DFT results

Formula & Symmetry & Case & Method & Remark & Result \\
\hline
triclinic Ca$_{5}$Ge$_{3}$O$_{11}$ & P-1 & vacant oxygen site, 2i site at (0.29, 0.99, 0.1), under the growth conditions most favorable for the defect & r²SCAN with HSE06 band edges & further charges may be stable & formation energy with Fermi level in mid gap 0.90 eV \\
cubic AsIn$_{4}$P$_{3}$ & P-43m & vacant phosphorus site & r²SCAN+rVV10 with HSE06 band edges & - & zero phonon line (hole capture at charge -1) 0.57 eV; relaxation energy (hole capture at charge -1) 0.21 eV; mean phonon energy (hole capture at charge -1) 17 meV; lower bound on the Huang Rhys factor (hole capture at charge -1) 12.2; classical barrier to nonradiative capture (hole capture at charge -1) 0.16 eV; emission peak if radiative (hole capture at charge -1) 0.37 eV \\
trigonal O$_{6}$RhSrTe & P-31c & (0001) face, top layer a half layer of Sr, then 3 O & r2SCAN meta-GGA & - & outer atoms move out from slab middle (Sr) -0.48 Å \\
InAlN2 & I-42d & Mg on Al's site, in equilibrium with the phases into which the crystal would decompose & r²SCAN with HSE06 band edges & - & formation energy with Fermi level in mid gap 1.39 eV \\
Ga7BN8 & Cm & C on N's site, site 4b at 0.08 0.28 0.53 & HSE06 hybrid DFT & - & emission width at 300 K (electron capture at charge 0) 0.54 eV \\
H-type La2Si2O7 & P-1 & (100) surface, ending in O over Si, O, LaO, La, 6 O, LaSi, 2 Si and O, from the bulk band edges & HSE06 hybrid DFT & - & ionization energy 8.21 eV \\
orthorhombic SrAl$_{2}$S$_{4}$ (strontium thioaluminate) & Cccm & (023) face, top layer AlS, then S & r2SCAN meta-GGA & - & filled surface states above valence top 1.20 eV; empty surface states below conduction bottom 0.21 eV; tensile surface stress averaged over directions 0.4 N/m \\
rhombohedral MgO$_{6}$PtSr$_{3}$ & R-3c & vacant platinum site & r²SCAN with HSE06 band edges & - & transition level above valence band (0/-2) 1.20 eV; transition level below conduction band (0/-2) 3.29 eV; transition level above valence band (-3/-4) 1.85 eV; transition level below conduction band (-3/-4) 2.64 eV \\